compound & symmetry & method & calculated smallest valence-to-conduction band separation at the same k-point [eV] \\
\hline
Rb$_2$FeVO$_5$ & #19 & r2SCAN & 2.67 \\